Calculated properties

transition-state theory on rev-vdW-DF2//r2SCAN+rVV10 run on a-Si₃N₄ with an areal density of 4.3 per nm² for NH₂ and 4.3 per nm² for NH, reaction WF6 → WF5* + F* (opening one of the surface's Si-N bonds), A = 1.16 nm², P = 10 Pa (remark: this method missed its lab check on sticking probabilities; a higher saddle may lie on the way; an unconfirmed saddle; its edge-sharing tetrahedra may be unusually reactive; one patch of a glass that a learned potential made; the adsorbed molecule has a nearly broken bond; the product can fall back, so it assumes a further step that takes 1 s; the slab has a lower form; with estimated vibrations) finished: log₁₀ of the net reaction rate per surface site (s⁻¹) at 150 °C, side reactions ignored = 3.3, log₁₀ of the net reaction rate per surface site (s⁻¹) at 250 °C, side reactions ignored = 0.8, log₁₀ of the net reaction rate per surface site (s⁻¹) at 350 °C, side reactions ignored = -1.3, log₁₀ of the net reaction rate per surface site (s⁻¹) at 450 °C, side reactions ignored = -2.8
RPBE on r2SCAN+rVV10 geometries run on one Au atom on free-standing monolayer 1H-MoS2 with a 21.8° tilt boundary of pentagons and heptagons, with Mo-Mo bonds (remark: the same calculation in r2SCAN+rVV10 missed its lab check) finished: E_ads at the most favorable site, referenced to the isolated atom, positive for binding = 1.34 eV, saddle-point energy for permeation relative to the free atom = 1.15 eV, energy at the most stable site relative to an adatom on the pristine sheet = -1.01 eV, energy at the top of the pass-through path measured from the adatom state on the pristine monolayer = 1.48 eV
DFT-HSE06 run on V_O defect in amorphous In-Ga-Zn oxide, In/Ga/Zn = 1/3/6, sample #1 (154 atoms), Fermi level at the CBM, relative to ½O₂ (remark: a learned potential made the glass; not checked against measurements) finished: ΔE_f(min) + ΔE_m(long-range) for charge state +2 = 4.59 eV
r2SCAN+rVV10 run on free-standing (111) slab of polar orthorhombic (Pca21) HfO₂ with 8 cation layers, polarization along c, 1 F⁻ adsorbed on the positive surface and 1 O replaced by F on the negative surface per 45 Å² cell (remark: not checked against measurements) finished: mean bond length of F bound to 1 cation (at the polarization's positive face) = 1.94 Å, mean Bader charge of F bound to 1 cation (at the polarization's positive face) = -0.72 e, avg. O bond length (O CN = 2, positive polar face) = 1.98 Å, mean Bader charge of 2-coordinate oxygen at the positively polarised face = -1.24 e, avg. O bond length (O CN = 3, positive polar face) = 2.15 Å, mean Bader charge of 3-coordinate oxygen at the positively polarised face = -1.33 e
DFT-r2SCAN run on amorphous-phase InGaZnO₄, In atom (bonded to 5 O; 3.21 Å from the defect) at interstitial H (charge -1; as a hydroxyl; nearest metals Ga at 2.5 Å, Ga at 2.7 Å, In at 2.7 Å, Zn at 2.7 Å and Ga at 2.8 Å) (remark: not checked against measurements; a learned potential made the glass; it may ionize in a larger cell; metals trap two of the electrons, and in HSE06 such forms are almost never as stable as charge +1; includes a lasting rearrangement of the glass; without the cell's charged background, about 0.2 eV higher per unit of positive charge; with the core hole its sign may differ) finished: initial-state In 1s core-level binding energy shift relative to the In average in the defect-free film = 0.08 eV, initial-state In 1s core-level shift (CLS) from the same atom's binding energy in the pristine structure = -0.18 eV
DFT-r2SCAN run on Rh (Fm-3m), in uniaxial strain normal to (100), lateral lattice held (remark: run without spin, though a magnetic state lies lower at the highest stress; past the first instability in r2SCAN) finished: tensile stress (true) at 30% extension = 41.5 GPa
transition-state theory on rev-vdW-DF2//r2SCAN+rVV10 run on H-terminated Ge(001)-(2×1) except at the reaction site, reaction SnH4(g) → SnH3* + H* (dissociative adsorption) at the two atoms of one dimer (bare Ge and bare Ge), surface cell area 2.56 nm² (remark: r2SCAN+rVV10 missed its lab check on barriers) finished: log10 of the reaction rate per free site in s⁻¹ from the gas at 1 Torr and 300 °C = 3.4, log10 of the reaction rate per free site in s⁻¹ from the gas at 1 Torr and 400 °C = 3.3, log10 of the reaction rate per free site in s⁻¹ from the gas at 1 Torr and 500 °C = 3.2, log10 k (s⁻¹) for barrier crossing from the adsorbed state, 300 °C = 10.1, log10 k (s⁻¹) for barrier crossing from the adsorbed state, 400 °C = 10.5, log10 k (s⁻¹) for barrier crossing from the adsorbed state, 500 °C = 10.7
optB88-vdW//rev-vdW-DF2 run on IrCl(CO)₂/IrAl(110) with mixed Al/Ir termination (remark: the same calculation in rev-vdW-DF2 missed its lab check) finished: formation energy relative to Ir(s), CH₄(g), H₂O(g), HCl(g) and H₂(g) = 1.74 eV
transition-state theory on rev-vdW-DF2//r2SCAN+rVV10 run on otherwise clean Si(001)-2×1 with one As atom substituted at the nearest equivalent top-layer site that is not bonded to the site, reaction H* + H* → H2(g) (recombinative desorption) at neighbouring atoms of two dimers in one row (Si-H and Si-H), surface cell area 2.36 nm² (remark: r2SCAN+rVV10 missed its lab check on barriers; a bare dimer is flat rather than buckled in some state; its electronic state is in doubt) finished: log k (base 10, s⁻¹), 400 °C = -0.9, log k (base 10, s⁻¹), 600 °C = 2.5, log k (base 10, s⁻¹), 800 °C = 4.7, log k (base 10, s⁻¹), 1000 °C = 6.2
r2SCAN+rVV10 run on zinc- and hafnium-codoped wurtzite Al₀.₆₇Sc₀.₃₃N, with 8.33% and 8.33% of cation sites occupied, respectively, zero stress, one Al₂₄Sc₁₆Hf₄Zn₄N₄₈ special quasirandom structure (SQS), single-domain (remark: this method missed its lab check; uncertain, as one strain is very soft) finished: d31 = -16.3 pm/V, d15 = -2.2 pm/V
transition-state theory on rev-vdW-DF2//r2SCAN+rVV10 run on bare ruthenium(0001), HfCl4 adsorbed on a full inhibitor layer of C6H6 (bound by C6H6 → C6H6*; 2.5 per nm²), A = 1.57 nm², P = 10 Pa (remark: not checked against measurements; with estimated vibrations) finished: log10 θ_eq of the intact molecule at 250 °C, neglecting reactions = -9.2
r2SCAN + spin-orbit coupling + Boltzmann transport with a constant mean free path run on Ta4AlC3 (P63/mmc), r2SCAN structure (remark: not checked against measurements) finished: transverse Lorentz-force magnetoresistance Δρ/ρ (mean over three axes, B × MFP = 100 T nm) = 3.7 %, transverse Lorentz-force magnetoresistance Δρ/ρ (mean over three axes, B × MFP = 1000 T nm) = 98 %, longitudinal orbital magnetoresistance Δρ/ρ at Bℓ = 100 T nm, averaged over three axes = 0.57 %, longitudinal orbital magnetoresistance Δρ/ρ at Bℓ = 1000 T nm, averaged over three axes = 9.1 %
r2SCAN-D4//ωB97X-D3(BJ) run on gas-phase dissociative electron attachment e⁻ + 4-MeOC6H4NH2 → C7H7O (SMILES COc1cc[c]cc1) + NH2⁻, parent molecule: 4-methoxyaniline (remark: not checked against measurements) finished: reaction threshold energy from thermochemistry at 0 K = 3.61 eV
DFT-HSE06 run on AlSb, substitutional tantalum on the aluminum site (TaAl) (remark: a further charge may be stable) finished: maximum stable charge state, q_max = 1 e
DFT-HSE06 run on beta-Ga₂O₃, substitutional silver on the gallium site (AgGa), 6-fold O-coordinated Ga site, mean distance 2.00 Å, total magnetic moment 2 μB for q = 0 and 1 μB for q = -1 finished: (0/-1) acceptor level above the valence band = 2.29 eV, (0/-1) acceptor level below the conduction band = 1.91 eV
PBEsol (partly with r2SCAN force constants) + T-matrix and Boltzmann transport run on zinc-blende SiC, substitutional palladium on the silicon site (PdSi), defect charge +2, concentration 1e20 cm⁻³, carrier-phonon scattering not included (remark: the same calculation in r2SCAN missed its lab check on dopants that give free carriers; the defect's scattering is probably a little low; may not be converged in the phonon mesh; from a small supercell, whose images affect the defect strongly) finished: lattice thermal conductivity reduction at 300 K = 61 %, added lattice thermal resistivity Δ(1/κ_L) at 300 K = 3.3 m K/kW
r2SCAN + harmonic transition-state theory run on Cu (Fm-3m), Cl migration by the interstitial mechanism (remark: not checked against measurements; the small cell strains the interstitial, raising its energy; the small cell strains the saddle, raising its energy; most of the impurity would be trapped at vacancies, so a measured diffusivity would be lower) finished: log10 diffusivity (m²/s, T = 100 °C) = -10.9, log10 diffusivity (m²/s, T = 400 °C) = -8.9, log10 diffusivity (m²/s, T = 800 °C) = -8.0, effective activation energy of diffusivity, −k_B d(ln D)/d(1/T), at 400 °C = 0.32 eV, log10 of the diffusion pre-exponential factor D_0 (m²/s) at 400 °C = -6.5
LC-ωPBE-D3(BJ)/SMD//B3LYP-D4 run on Si–N bond cleavage in the silicon nitride cluster model Si(OH)₃-NHSiH₃ by HF with H₃PO₄ in aqueous solution, associative mechanism, 3 additional explicit waters, preformed etchant complex at 1 mol/L (remark: this method missed its lab check; in ωB97M-V/SMD it lies below a neighboring minimum, so is no barrier from that side) finished: ΔG_TS2 relative to the free reactants (Si-N breaking, T = 25 °C) = -1.3 kJ/mol
r2SCAN+rVV10 run on single Y atom on freestanding pristine monolayer 1T-PtSe₂ (remark: not checked against measurements; may not be converged) finished: permeation barrier across the sheet, referenced to the lowest-energy site = 2.35 eV
r2SCAN+rVV10 run on initially clean (100) surface of MgO after 2.8 O per nm² have each been replaced by 2 F, removal of one surface atom as MgF2(g), surface unit cell of 1.41 nm² (remark: not checked against measurements; a rebuilt layer, which a real surface needn't reach; an upper bound) finished: energy cost of removal at the easiest site found, with any ligands abstracted from the surface = 5.33 eV
transition-state theory on optB88-vdW//r2SCAN+rVV10 run on bare Mo(110), tetrakis(dimethylamido)hafnium adsorbed on a full inhibitor layer of (dimethylamino)trimethylsilane (bound by SiMe3(NMe2) → SiC5H14N* + ½ H2; 2.0 per nm²), less one molecule per cell,, 1.54 nm² cell, gas at 10 Pa (remark: not checked against measurements; with estimated vibrations) finished: log10 θ_eq of the intact molecule at 250 °C, neglecting reactions = 0.0
ωB97M-V//ωB97X-D3(BJ) run on gaseous AlMe(iPr), name: isopropyl(methyl)aluminium finished: adiabatic ionization energy = 5.90 eV
ωB97M-V//ωB97X-D3(BJ) run on gaseous SiCl(NH2)2, name: diamidochlorosilicon finished: Si 3p weight in the excess-electron MO of the relaxed anion = 42 %, Si 3s weight in the excess-electron MO of the relaxed anion = 29 %, Cl 3p weight in the excess-electron MO of the relaxed anion = 12 %, H 1s weight in the excess-electron MO of the relaxed anion = 6 %, N 2p weight in the excess-electron MO of the relaxed anion = 5 %, RMS radius of the excess-electron orbital in the relaxed anion = 1.9 Å
DFT-r2SCAN run on amorphous Ga-Zn-O with Ga:Zn = 1:1, O atom (bonded to 2 Ga and 1 Zn; 2.69 Å from the defect) at interstitial H (charge -1; as H on metal; nearest metals Zn at 1.7 Å, Zn at 1.9 Å, Ga at 2.4 Å, Ga at 3.2 Å and Zn at 3.3 Å) (remark: such values missed their lab check; a learned potential made the glass; usually not the lowest form at this charge) finished: C_Q(¹⁷O) = 4.58 MHz, η_Q = 0.30
ωB97M-V//ωB97X-D3(BJ) run on the gas-phase dissociation ZrHF3⁻ → ZrHF2 + F⁻ (remark: not checked against measurements) finished: ΔE of dissociation at 0 K = 4.03 eV
ωB97X-D3(BJ) run on gaseous Hf(tBu)(OMe)3, name: (tert-butyl)trimethoxohafnium finished: zero-point vibrational energy (ZPVE) = 6.659 eV
r2SCAN+rVV10 run on SiO₂ in a low-density amorphous state, one Cl2 molecule, bottleneck geometry for a single cell: centre to nearest atom of the empty glass 2.78 Å, ring composition 10 Si and 10 O, shortest guest–glass separation Cl···O 2.86 Å (remark: the glass is a bond-switching model) finished: length of the diffusive jump over the energy barrier = 3.4 Å, largest net atomic displacement in the glass network on barrier crossing = 0.2 Å, E_TS − E(shallower site) for that single hop at coarser settings = 0.13 eV, single-hop migration barrier from the deeper site (coarser settings) = 0.44 eV
DFT-PBEsol run on polar o-HfO₂ with 6.25% of the cations replaced by Cd and 3.12% of the O sites left vacant as compensation, fully relaxed (zero stress), one Hf₃₀Cd₂O₆₂ SQS realization, single ferroelectric domain, Voigt axes 1 ∥ long lattice vector and 3 ∥ P counted from fluorite (remark: not checked against measurements) finished: elastic stiffness constant C11 = 357 GPa, elastic stiffness constant C22 = 358 GPa, elastic stiffness constant C33 = 364 GPa, elastic stiffness constant C23 = 126 GPa, elastic stiffness constant C13 = 119 GPa, elastic stiffness constant C12 = 143 GPa
HSE06 (relaxed in HSE06) run on hydrogen interstitial defect in a-In-Ga-O, In/Ga = 1/2, 180-atom supercell, sample 8 (remark: a learned potential made the glass; the activation energy is too high, to judge by measurements) finished: percolation threshold energy for long-range hopping above the most stable site, charge state +1 = 1.77 eV
ωB97M-V/C-PCM//B3LYP-D4 run on the aqueous cleavage of the Si-N bond of SiF3-NH2 (a cluster model of silicon nitride) by water, 3 further explicit waters, in pure water, associative path (remark: this method missed its lab check; the change with temperature is unreliable; ωB97M-V's Si-N barriers are far below those from measured etch rates) finished: log10 of the pseudo-first-order Eyring rate constant per bond in s⁻¹ at 80 °C in pure water = 7.5, log10 of the pseudo-first-order Eyring rate constant per bond in s⁻¹ at 160 °C in pure water = 6.8
DFT-PBEsol run on WSi2 (I4/mmm), C11b structure, in compression along [100], other stresses relaxed (remark: past the first instability in r2SCAN) finished: compressive Cauchy stress at a compressive strain of 12% = 49.1 GPa, compressive Cauchy stress at a compressive strain of 13.6% = 52.8 GPa, compressive Cauchy stress at a compressive strain of 14% = 52.8 GPa, compressive Cauchy stress at a compressive strain of 14.2% = 52.7 GPa, compressive Cauchy stress at a compressive strain of 14.5% = 51.1 GPa, compressive Cauchy stress at a compressive strain of 15% = 19.4 GPa
PBEsol on rescaled r2SCAN geometries run on tetragonal TiAl (P4/mmm), Hᵢ migration (remark: not checked against measurements; run without spin, though r2SCAN would give the crystal moments) finished: activation energy for migration in the (001) plane neglecting zero-point energy = 0.54 eV, diffusion barrier in the (001) plane with r2SCAN zero-point correction = 0.58 eV